Formula & System & Functional & Bader charge of Zr (ground state) [e] & Change in the Bader charge of Zr (from the perfect crystal) [e] \\
\hline
monoclinic ZrO2 & La_Zr defect, charge -1, atom: Zr with 7 O at 1.98 to 2.27 Å, 4.0 Å from the defect & r2SCAN & 2.64 & -0.02 \\